Crystal; Space group; Case; Functional; Average volume per atom [Å3/atom]
trigonal Cs2MnCdBr6; P-3m1; m/n superlattice, m = 1, n = 1; r2SCAN+rVV10; 33
trigonal Rh2Ag; P-3m1; -; revTPSS; 15